DFT results

| Formula | Space group | Theory | Remark | Result |
|---|---|---|---|---|
| O4 Pd1 S1 | C2/c, #15 | r2SCAN | - | highest phonon frequency 1160 cm-1; highest longitudinal phonon frequency at gamma 1154 cm-1; mean phonon frequency 493 cm-1; Debye temperature of the mean phonon frequency 946 K; widest phonon gap 263 cm-1; zero point energy 91.7 meV/atom |
| Bi1 S6 Sc3 | P2₁/m, #11 | r2SCAN | - | highest phonon frequency 385 cm-1; highest longitudinal phonon frequency at gamma 385 cm-1; mean phonon frequency 205 cm-1; Debye temperature of the mean phonon frequency 394 K; widest phonon gap 0 cm-1; zero point energy 38.2 meV/atom |
| As2 Co2 La1 | I4/mmm, #139 | r2SCAN | - | highest phonon frequency 272 cm-1; mean phonon frequency 167 cm-1; Debye temperature of the mean phonon frequency 320 K; widest phonon gap 0 cm-1; zero point energy 31.0 meV/atom; isochoric specific heat at 298 K 0.288 J/(g K) |
| Ag1 S4 Sc1 Sn1 | Imma, #74 | r2SCAN | - | highest phonon frequency 369 cm-1; highest longitudinal phonon frequency at gamma 363 cm-1; mean phonon frequency 196 cm-1; Debye temperature of the mean phonon frequency 377 K; widest phonon gap 0 cm-1; zero point energy 36.5 meV/atom |
| Ag1 Mn1 O4 V1 | Pnma, #62 | r2SCAN+U | - | highest phonon frequency 882 cm-1; highest longitudinal phonon frequency at gamma 882 cm-1; mean phonon frequency 324 cm-1; Debye temperature of the mean phonon frequency 622 K; widest phonon gap 244 cm-1; zero point energy 60.3 meV/atom |
| Ca5 Cu6 O12 | P2/c, #13 | r2SCAN | has imaginary modes; may be too low, without LO-TO splitting | highest phonon frequency 667 cm-1 |
| Ag2 B1 Ga1 Se4 | I-4, #82 | r2SCAN | - | highest phonon frequency 564 cm-1; highest longitudinal phonon frequency at gamma 550 cm-1; mean phonon frequency 185 cm-1; Debye temperature of the mean phonon frequency 356 K; widest phonon gap 250 cm-1; zero point energy 34.5 meV/atom |
| Br6 Rb2 Ti1 | Fm-3m, #225 | r2SCAN+rVV10 | - | highest phonon frequency 304 cm-1; highest longitudinal phonon frequency at gamma 303 cm-1; mean phonon frequency 104 cm-1; Debye temperature of the mean phonon frequency 200 K; widest phonon gap 36 cm-1; zero point energy 19.4 meV/atom |